Computed values

| crystal | space group | functional | formation enthalpy [eV per atom] |
|---|---|---|---|
| Cu2SnPAs | P4mm | PET-OMat-S (machine-learned potential) | 0.09 |